Calculated properties

Crystal, System, Theory, Remark, Highest occupied level of the slab's upper half (relative to vacuum) [eV], Lowest unoccupied level of the slab's upper half (relative to vacuum) [eV]
"(0001)-oriented α-phase Al2O3 (initially adsorbate-free) with 2 Br substituted per O removed, at 2.9 O removed per nm²", cell area 1.37 nm², HSE06//r2SCAN+rVV10, "a rebuilt layer, which a real surface needn't reach", -8.19, -3.61